Task: estimate the MACE-MPA-0 (machine-learned potential) result for tetragonal Rh₄NiAu (P4/mmm) (remark: without LO-TO splitting).
Answer: highest zone-center phonon frequency 214 cm⁻¹

Task: estimate the PBEsol result for MgTi4SnC2 (P-6m2) (remark: without LO-TO splitting).
Answer: highest zone-center phonon frequency 640 cm⁻¹

Q: What does PBEsol give for trigonal barium zincate (P3₁21) (uniaxially strained by -3% along [11̄00], zero transverse strain) (remark: without LO-TO splitting)?
A: The highest zone-center phonon frequency is 649 cm⁻¹.

Q: What does GFN1-xTB (tight binding) give for InGaAlP3 (Imm2) (remark: without LO-TO splitting)?
A: The highest zone-center phonon frequency is 380 cm⁻¹.